Simulation summary

At the G0W0 from r2SCAN (with r2SCAN's spin-orbit coupling added) level, Rb2BiF5 [P4mm] shows a calculated smallest direct gap from G0W0 with spin-orbit coupling of 7.32 eV and a calculated G₀W₀+SOC gap difference E_g(direct) − E_g(fundamental) of 0.13 eV. At the G0W0 from r2SCAN (with r2SCAN's spin-orbit coupling added) level, NaLiNb2O6 [R3] shows a calculated smallest direct gap from G0W0 with spin-orbit coupling of 5.12 eV and a calculated G₀W₀+SOC gap difference E_g(direct) − E_g(fundamental) of 0.05 eV. According to G0W0 from r2SCAN (with r2SCAN's spin-orbit coupling added), defect chalcopyrite CdAl2Te4 [I-4] has a calculated smallest direct gap from G0W0 with spin-orbit coupling of 2.75 eV and a calculated G₀W₀+SOC gap difference E_g(direct) − E_g(fundamental) of 0.00 eV. According to G0W0 from r2SCAN (with r2SCAN's spin-orbit coupling added), BaAuSeF [Cmme] has a calculated smallest direct gap from G0W0 with spin-orbit coupling of 2.72 eV and a calculated G₀W₀+SOC gap difference E_g(direct) − E_g(fundamental) of 0.02 eV. At the G0W0 from r2SCAN (with r2SCAN's spin-orbit coupling added) level, cubic Li3Bi [Fm-3m] shows a calculated smallest direct gap from G0W0 with spin-orbit coupling of 1.47 eV and a calculated G₀W₀+SOC gap difference E_g(direct) − E_g(fundamental) of 0.81 eV. According to G0W0 from r2SCAN (with r2SCAN's spin-orbit coupling added), paraelectric SbSI [Pnma] has a calculated smallest direct gap from G0W0 with spin-orbit coupling of 2.38 eV and a calculated G₀W₀+SOC gap difference E_g(direct) − E_g(fundamental) of 0.11 eV. At the G0W0 from r2SCAN (with r2SCAN's spin-orbit coupling added) level, RbSnAs [P6_3mc] shows a calculated smallest direct gap from G0W0 with spin-orbit coupling of 1.12 eV and a calculated G₀W₀+SOC gap difference E_g(direct) − E_g(fundamental) of 0.00 eV. According to G0W0 from r2SCAN (with r2SCAN's spin-orbit coupling added), Rb2MgGeS4 [C2] has a calculated smallest direct gap from G0W0 with spin-orbit coupling of 4.99 eV and a calculated G₀W₀+SOC gap difference E_g(direct) − E_g(fundamental) of 0.02 eV. According to G0W0 from r2SCAN (with r2SCAN's spin-orbit coupling added), BaTeO3 [P2_1/m] has a calculated smallest direct gap from G0W0 with spin-orbit coupling of 4.90 eV and a calculated G₀W₀+SOC gap difference E_g(direct) − E_g(fundamental) of 0.04 eV. According to G0W0 from r2SCAN (with r2SCAN's spin-orbit coupling added), Zn(OH)F [Pnma] has a calculated smallest direct gap from G0W0 with spin-orbit coupling of 6.22 eV and a calculated G₀W₀+SOC gap difference E_g(direct) − E_g(fundamental) of 0.00 eV. According to G0W0 from r2SCAN (with r2SCAN's spin-orbit coupling added), MgCd2TeO6 [R3] has a calculated smallest direct gap from G0W0 with spin-orbit coupling of 3.78 eV and a calculated G₀W₀+SOC gap difference E_g(direct) − E_g(fundamental) of 0.00 eV. According to G0W0 from r2SCAN (without spin-orbit coupling, for such light atoms), brannerite-type MgV2O6 has a calculated smallest direct gap from G0W0 with spin-orbit coupling of 4.35 eV and a calculated G₀W₀+SOC gap difference E_g(direct) − E_g(fundamental) of 0.00 eV. According to G0W0 from r2SCAN (with r2SCAN's spin-orbit coupling added), ScTeI [P21/m] has a calculated smallest direct gap from G0W0 with spin-orbit coupling of 2.39 eV and a calculated G₀W₀+SOC gap difference E_g(direct) − E_g(fundamental) of 0.15 eV. According to G0W0 from r2SCAN (with r2SCAN's spin-orbit coupling added), Na3As-type Na3Sb has a calculated smallest direct gap from G0W0 with spin-orbit coupling of 1.33 eV and a calculated G₀W₀+SOC gap difference E_g(direct) − E_g(fundamental) of 0.00 eV. According to G0W0 from r2SCAN (with r2SCAN's spin-orbit coupling added), Na2Ba2OTe2 [I4/mmm] has a calculated smallest direct gap from G0W0 with spin-orbit coupling of 3.18 eV and a calculated G₀W₀+SOC gap difference E_g(direct) − E_g(fundamental) of 0.15 eV. According to G0W0 from r2SCAN (with r2SCAN's spin-orbit coupling added), AgScS2 [C2] has a calculated smallest direct gap from G0W0 with spin-orbit coupling of 2.90 eV and a calculated G₀W₀+SOC gap difference E_g(direct) − E_g(fundamental) of 0.81 eV. At the G0W0 from r2SCAN (with r2SCAN's spin-orbit coupling added) level, CaHSeI [Pmn21] shows a calculated smallest direct gap from G0W0 with spin-orbit coupling of 5.82 eV and a calculated G₀W₀+SOC gap difference E_g(direct) − E_g(fundamental) of 0.00 eV. According to G0W0 from r2SCAN (with r2SCAN's spin-orbit coupling added), LiIO3 [P63] has a calculated smallest direct gap from G0W0 with spin-orbit coupling of 6.28 eV and a calculated G₀W₀+SOC gap difference E_g(direct) − E_g(fundamental) of 0.05 eV. At the G0W0 from r2SCAN (with r2SCAN's spin-orbit coupling added) level, Ge3Si2H2I2 [P-3m1] shows a calculated smallest direct gap from G0W0 with spin-orbit coupling of 2.01 eV and a calculated G₀W₀+SOC gap difference E_g(direct) − E_g(fundamental) of 0.00 eV. According to G0W0 from r2SCAN (with r2SCAN's spin-orbit coupling added), Na3AuS2 [R-3c] has a calculated smallest direct gap from G0W0 with spin-orbit coupling of 4.71 eV and a calculated G₀W₀+SOC gap difference E_g(direct) − E_g(fundamental) of 0.40 eV. At the G0W0 from r2SCAN (with r2SCAN's spin-orbit coupling added) level, Pb2MoO4F2 [Aea2] shows a calculated smallest direct gap from G0W0 with spin-orbit coupling of 4.12 eV and a calculated G₀W₀+SOC gap difference E_g(direct) − E_g(fundamental) of 0.02 eV. At the G0W0 from r2SCAN (with r2SCAN's spin-orbit coupling added) level, β-CsBiS2 shows a calculated smallest direct gap from G0W0 with spin-orbit coupling of 2.72 eV and a calculated G₀W₀+SOC gap difference E_g(direct) − E_g(fundamental) of 0.17 eV. At the G0W0 from r2SCAN (with r2SCAN's spin-orbit coupling added) level, ZrOSe [P4/nmm] shows a calculated smallest direct gap from G0W0 with spin-orbit coupling of 1.45 eV and a calculated G₀W₀+SOC gap difference E_g(direct) − E_g(fundamental) of 0.00 eV. According to G0W0 from r2SCAN (with r2SCAN's spin-orbit coupling added), TeSeO4 [P2_1] has a calculated smallest direct gap from G0W0 with spin-orbit coupling of 4.51 eV and a calculated G₀W₀+SOC gap difference E_g(direct) − E_g(fundamental) of 0.28 eV.